strontium zinc tantalum oxide Sr$_3$ZnTa$_2$O$_9$ in P$\bar{3}$m1, (10$\bar{1}$1) surface, a half layer of ZnO$_2$ termination above SrO
functional: r²SCAN
surface relaxation Δz of the outer Zn atoms (relative to the slab center, outward positive): -0.56 Å

CoNi$_4$ intermetallic in R$\bar{3}$m, (01$\bar{1}$2) surface, Ni termination above Ni and Co
functional: r²SCAN
surface relaxation Δz of the outer Ni atoms (relative to the slab center, outward positive): -0.11 Å

strontium magnesium nitride SrMg$_2$N$_2$ in P$\bar{3}$m1, (10$\bar{1}$0) surface, a half layer of Sr termination above MgN
functional: r²SCAN
surface relaxation Δz of the outer Sr atoms (relative to the slab center, outward positive): 0.01 Å

magnesium zinc oxide Mg$_4$ZnO$_5$ in C2/m, (31$\bar{2}$) surface, Mg$_4$ZnO$_5$ termination above Mg$_4$ZnO$_5$
functional: r²SCAN
surface relaxation Δz of the outer O atoms (relative to the slab center, outward positive): 0.02 Å
surface relaxation Δz of the outer Mg atoms (relative to the slab center, outward positive): -0.03 Å
surface relaxation Δz of the outer Zn atoms (relative to the slab center, outward positive): -0.02 Å

silver nickel rhodium fluoride Ag$_2$NiRhF$_8$ in P2/m, (001) surface, a half layer of Ag termination above 2 F
functional: r²SCAN
surface relaxation Δz of the outer Ag atoms (relative to the slab center, outward positive): -0.64 Å

ZrTaO4 in P21/c, (001) surface, ending in O over O and ZrTa
functional: r²SCAN
surface relaxation Δz of the outer O atoms (relative to the slab center, outward positive): -0.21 Å

PbCl2-type BaBrCl in Pnma, (101) surface, ending in Br over Ba
functional: r2SCAN+rVV10
surface relaxation Δz of the outer Br atoms (relative to the slab center, outward positive): -0.01 Å

SrB$_2$O$_4$(001) surface in Pbcn, O termination above B
functional: r²SCAN
surface relaxation Δz of the outer O atoms (relative to the slab center, outward positive): -0.23 Å

Mn$_2$VO$_3$(PO$_4$) in Cm, (010) surface, Mn termination above O
functional: r2SCAN+U
surface relaxation Δz of the outer Mn atoms (relative to the slab center, outward positive): -0.27 Å

calcium bismuth oxide CaBi$_3$O$_6$ in R$\bar{3}$, (12$\bar{3}$2) surface, Bi termination above Bi and O
functional: r²SCAN
surface relaxation Δz of the outer Bi atoms (relative to the slab center, outward positive): -0.11 Å

Cu$_3$Al intermetallic in I4/mmm, (112) surface, Cu$_3$Al termination above Cu$_3$Al
functional: r²SCAN
surface relaxation Δz of the outer Cu atoms (relative to the slab center, outward positive): -0.02 Å
surface relaxation Δz of the outer Al atoms (relative to the slab center, outward positive): 0.07 Å

strontium iron nitride Sr$_8$Fe$_3$N$_8$ in C2/m, (010) surface, Sr$_8$Fe$_3$N$_8$ termination above Sr$_8$Fe$_3$N$_8$
functional: r²SCAN
surface relaxation Δz of the outer Fe atoms (relative to the slab center, outward positive): -0.12 Å